Simulation summary

bixbyite diindium trioxide [No. 206], point defect La_In, substituting at Wyckoff site 24d with 6 O around it at a mean 2.19 Å, best-case growth environment for doping, La and In chemical potentials -4.73 and -0.02 eV versus their elemental reservoirs by r2SCAN with HSE06 band edges (remark: not checked against measurements) -> defect formation energy ΔHD,q (q = +2, EF = EV) 0.59 eV, defect formation energy ΔHD,q (q = 0, EF = EV) 1.15 eV, ΔHf (EF = E_VBM + Eg/2) 1.15 eV
monoclinic diarsenic tritelluride, point defect Y_As, Wyckoff position 4i, 3-fold coordinated by Te at 2.67 Å on average, chemical potentials chosen to minimize the formation energy, μ_Y = -4.33 eV and μ_As = 0 eV referenced to the elements by r2SCAN+rVV10 with HSE06 band edges (remark: a lower state may be missing; not checked against measurements) -> defect formation energy ΔHD,q (q = 0, EF = EV) 0.73 eV, ΔHf (EF = E_VBM + Eg/2) 0.73 eV